Calculations on the removal of one surface atom as Al(g) on initially bare Al(111), after adsorbing 29.0 F per nm² (0.83 nm² cell) with RPBE//r2SCAN+rVV10 (remark: not checked against measurements; a rebuilt layer, which a real surface needn't reach; an upper bound) yield a lowest-energy removal cost among the sites examined, any ligands taken off the surface of 6.23 eV.

With harmonic transition-state theory on optB88-vdW//rev-vdW-DF2, we obtain for dissociation of adsorbed CH₃CH into CH₂CH* and H* on Al-terminated Al₃Ti(110) (remark: the same calculation in rev-vdW-DF2 missed its lab check on barriers) a decadic logarithm of the forward rate coefficient in s⁻¹ at 200 °C of 2.0, a decadic logarithm of the forward rate coefficient in s⁻¹ at 300 °C of 3.8, a decadic logarithm of the forward rate coefficient in s⁻¹ at 400 °C of 5.1 and a log10 of the reverse rate constant in s⁻¹ at 300 °C, per site at unit coverages of 7.4.

Calculations on gaseous CoCl2(C2H4) (name: dichloro(ethylene)cobalt) with B2GP-PLYP-D3(BJ)//ωB97X-D3(BJ) (remark: not checked against measurements; spin-contaminated) yield an adiabatic electron affinity Eea of 2.35 eV and an anion vertical electron detachment energy (VEDE) of 2.95 eV.

Calculations on cation-codoped polar orthorhombic HfO₂ containing Gd (3.12% of cation sites) and Ta (3.12% of cation sites) (σ = 0, Hf₃₀GdTaO₆₄ SQS (one configuration), homogeneous P reversal through Pbcm, O anions traversing the metal planes) with HSE06 on r2SCAN+rVV10 geometries (remark: not checked against measurements) yield an energy barrier for polarization reversal of 193.5 meV per formula unit.

Calculations on TiCl₄ + CH₃CH(CH₃)OH → Ti(CH₃CH(CH₃)O)Cl₃ + HCl (protonolysis, gas phase) with transition-state theory with Eckart tunneling on ωB97M-V//ωB97X-D3(BJ) (remark: this method missed its lab check on rates) yield a log10 of the per-collision reaction probability at 100 °C in the high-pressure limit of -7.0, a log10 of the per-collision reaction probability at 200 °C in the high-pressure limit of -6.7, a log10 of the per-collision reaction probability at 300 °C in the high-pressure limit of -6.5 and a log10 of the per-collision reaction probability at 400 °C in the high-pressure limit of -6.4.

Calculations on thermal ALD of Ru on Ru(0001) from Ru(C2H5)Cp(CO)2, then O3, then H2 (doses: 10 Pa for 2 s then 100 Pa for 10 s then 100 Pa for 10 s, with 5 s purges) with a mean-field microkinetic model on r2SCAN+rVV10//rev-vdW-DF2 (worse than guessing on published processes) (remark: this model missed its lab check; the model has no sink for the precursor's carbon, so any that stays limits growth; no growth of Ru, with solid C favoured; that may be false, as this functional puts deposition too far uphill) yield a net Ru loading per cycle at T = 200 °C of 0.00 atoms/nm².

With BEEF-vdW on rescaled rev-vdW-DF2 geometries, we obtain for F in place of one Mo atom 5.0 Å below the Si-terminated tetragonal MoSi2(112) surface (F relaxes off the site) (remark: the same calculation in rev-vdW-DF2 missed its lab check on pure metals) a reaction energy for substituting F for Mo, consuming HF(g) and yielding ½ H₂(g) and Mo(s) of 4.56 eV.

Calculations on an O atom (bonded to 2 Ga and 2 Zn; 2.64 Å from the defect) at an O vacancy holding one H (charge +1; as H on metal; the missing O was bonded to 1 In and 2 Ga; nearest metals Ga at 2.1 Å, Ga at 2.4 Å, In at 2.7 Å, Zn at 3.2 Å and Zn at 3.2 Å) in amorphous InGaZnO_x (In/Ga/Zn molar ratio 2/1/2) with r²SCAN (remark: such values missed their lab check; a learned potential made the glass) yield a ¹⁷O quadrupole coupling C_Q (eQV_zz/h) of 2.77 MHz and a η (EFG) of 0.13.

Calculations on a substitutional chlorine impurity (Cl_O) in amorphous In-Ga-Zn-O of composition In:Ga:Zn = 10:1:1 (at the position of a host O atom formerly bound to In (2.01 Å), In (2.12 Å) and In (2.14 Å)) with r²SCAN (remark: a learned potential made the glass; not checked against measurements; one site in one model) yield an O vacancy filling energy relative to ½Cl₂ (q = 0 empty, q = +1 filled, EF at the CBM, negative if exothermic) of -1.84 eV and an O vacancy filling energy relative to ½Cl₂ (q = +2 empty, q = +1 filled, EF at the CBM, negative if exothermic) of -1.72 eV.

Calculations on the reaction SF₅Br⁺(g) → SF₄Br(g) + F⁺(g) with ωB97M-V//ωB97X-D3(BJ) (remark: not checked against measurements; a species has a lower, rearranged form) yield a 0 K dissociation energy of 10.76 eV.

Calculations on Ni(iPr-amd)2 adsorbed on Si-terminated NiSi2(111) (iPr-amd: N,N'-diisopropylacetamidinate) with detailed balance with unit sticking on r2SCAN+rVV10//rev-vdW-DF2 (remark: the same calculation in rev-vdW-DF2 missed its lab check on binding energies) yield a log10(k_des/s⁻¹) at 200 °C of -13.2, a log10(k_des/s⁻¹) at 300 °C of -7.1 and a log10(k_des/s⁻¹) at 400 °C of -2.9.

Calculations on mode I cleavage on (011̄2) in AlN in P6₃mc (wurtzite structure, a corrugated cut whose sides interlock by 0.61 Å, with N outermost on both sides) with r²SCAN (remark: not checked against measurements; may depend on the slab's thickness) yield an ideal work of separation to form two surfaces relaxed with (1×1) periodicity of 7.59 J/m².

Calculations on Si₂Cl₆(ads) on TiSi(210) (Si-term., b < c < a) with rev-vdW-DF2 (remark: this method missed its lab check on binding energies) yield a Gibbs free energy change on adsorption (harmonic) at 200 °C and 10 Pa of 0.35 eV, a Gibbs free energy change on adsorption (harmonic) at 300 °C and 10 Pa of 0.62 eV and a Gibbs free energy change on adsorption (harmonic) at 400 °C and 10 Pa of 0.88 eV.

With HISS, we obtain for Al on Si's site next to a vacancy of Si in diamond cubic Si in Fd-3m (net spin 2 μB at charge -1 and 1 μB at charge -2) (remark: the spin is unsure; it has rearranged away from the named sites; other motions may carry the capture; the carrier moves to other atoms on the way, and a lower barrier may exist; one vibration describes it poorly; such barriers missed their lab check, and real ones can be far lower) a Marcus barrier for hole capture in charge state -2 of 0.95 eV.

Calculations on pseudomorphic Zn on bare TiN(100) with r2SCAN+rVV10 (remark: this method missed its lab check on wetting) yield a layer 1 addition energy per atom, relative to the equilibrium bulk metal (negative: wets) of 0.53 eV, a film growth energy per atom for monolayer 2, referenced to the relaxed bulk metal of 0.05 eV, a film growth energy per atom for monolayer 3, referenced to the relaxed bulk metal of 0.07 eV, a Δγ for the first monolayer, bulk-metal reference of 0.96 J/m² and an energy released per atom on forming the first monolayer from free gas-phase atoms (positive if exothermic) of 1.15 eV.

With transition-state theory on rev-vdW-DF2//r2SCAN+rVV10, we obtain for the reaction O-H* + HfCp2Cl2 → O-Hf(C5H5)2Cl* + HCl (HfCp2Cl2 = dichlorobis(cyclopentadienyl)hafnium) at a full inhibitor layer of (dimethylamino)trimethylsilane (bound by SiMe3(NMe2) + H* → SiC3H9* + C2H7N; 2.5 per nm²), less one molecule per cell, on amorphous HfO₂ with 6.7 OH/nm² (1.19 nm² supercell, gas pressure 10 Pa) (remark: not checked against measurements; from a constrained structure, not a true saddle; one patch of a glass that a learned potential made; with estimated vibrations) an Arrhenius parameter Ea for the rate constant from the adsorbed state at 250 °C of 1.55 eV, a log10 k_fwd (k_fwd in s⁻¹, adsorbed reactant) at 250 °C of -1.5 and a log10 of the reaction probability at 250 °C of -11.1.

Calculations on Si0.5Ge0.5(100)-(2×1), with one H on each dimer atom, after replacing 6.5 H per nm² by Br (1.23 nm² cell) with r2SCAN+rVV10 (remark: one random arrangement of the alloy; this method missed its lab check on level shifts) yield an E_VBM − E_vac for the upper half of the slab of -5.97 eV and a conduction band minimum of the slab's upper half relative to vacuum of -4.71 eV.

Calculations on an Al monovacancy (V_Al) in Al₂Lu in Fd3̄m with RPBE + dilute-defect thermodynamics (remark: the same calculation in r2SCAN missed its lab check on diffusion in compounds) yield an effective formation energy at 300 °C in the stoichiometric crystal of 1.46 eV, an effective defect formation energy E_f,eff from the local Arrhenius slope of concentration at 300 °C, off-stoichiometric with 0.2 at.% excess Al of 1.94 eV and an effective defect formation energy E_f,eff from the local Arrhenius slope of concentration at 300 °C, off-stoichiometric with 0.2 at.% excess Lu of 0.97 eV.

Calculations on rock-salt AlN co-doped with 12.5 at.% B and 12.5 at.% Y (cation basis) (relaxed lattice parameters and positions (zero stress), one Al₃₆B₆Y₆N₄₈ SQS, no configurational averaging) with r2SCAN+rVV10 yield an ECN(Al) of 5.1, an average length of bonds to Al of 2.010 Å, an ECN(Y) of 5.6, an average length of bonds to Y of 2.288 Å, an ECN(B) of 3.0 and an average length of bonds to B of 1.485 Å.

Calculations on Ge substituting for Mg (Ge_Mg) in periclase (MgO) with DD-RSH-CAM (remark: the host's gap may be too wide) yield an E(2+/0) - E_VBM of 5.71 eV and an E_CBM - E(2+/0) of 2.81 eV.

With RPBE//r2SCAN+rVV10, we obtain for an inhibitor layer of trimethoxy(propyl)silane (bound by Si(nPr)(OMe)3 + H* → SiC5H13O2* + CH4O) on TiN(111), with a full layer of O in the places of the next N, and H on one O in three (1.62 nm² cell) (remark: r2SCAN+rVV10 missed its lab check on layers' densities and losses) a ΔE_rxn per added molecule, 0 → 0.6 nm⁻² of 0.45 eV, a ΔE_rxn per added molecule, 0.6 → 1.2 nm⁻² of 0.37 eV, a ΔE_rxn per added molecule, 1.2 → 1.8 nm⁻² of 0.88 eV and a ΔE_rxn per added molecule, 1.8 → 2.5 nm⁻² of 2.04 eV.

With r2SCAN+rVV10 + harmonic transition-state theory on rescaled r2SCAN geometries and vibrations, we obtain for O migration by the interstitial mechanism in Ti2N in P42/mnm (in the slowest direction, within the (001) plane) (remark: not checked against measurements; one saddle of the network is mostly a move of host atoms, with an assumed prefactor) a log₁₀[D(100 °C)/(m² s⁻¹)] of -47.8, a log₁₀[D(400 °C)/(m² s⁻¹)] of -29.3, a log₁₀[D(800 °C)/(m² s⁻¹)] of -20.7, an activation energy for diffusion from the Arrhenius slope at 400 °C of 3.07 eV and a base-10 logarithm of the Arrhenius prefactor for diffusion in m²/s at 400 °C of -6.3.

Calculations on Bi_5 cluster on monolayer WSe₂ (lowest-lying isomer found, unreacted with the support) with r2SCAN+rVV10 (remark: this method missed its lab check) yield an average adatom–adatom binding energy per atom of the cluster, isolated-adatom reference (positive = attractive) of 1.72 eV, a dissociation energy for loss of one atom as an isolated adatom of 1.25 eV, a per-atom atomisation energy of the adsorbed cluster into gas-phase atoms, leaving the clean slab of 2.01 eV and a fragmentation energy, N → 3 + 2 atoms, both fragments adsorbed of 2.34 eV.

Calculations on a Zr monovacancy (V_Zr) in zircon-type ZrSiO₄ (charge -3, spin 1/2, about Cs symmetry, nucleus: Si with 4 O at 1.60 to 1.69 Å, 1.69 Å from the atom with the most spin) with HSE06 (remark: this charge is never the stable one; the state is in doubt; the isotropic part lacks core polarization) yield a ²⁹Si HFC Axx (principal value of smallest magnitude) of 30.9 MHz, a ²⁹Si hyperfine parameter A2 (principal values ordered by magnitude) of 33.5 MHz and a largest-magnitude principal value of the ²⁹Si hyperfine tensor of 34.3 MHz.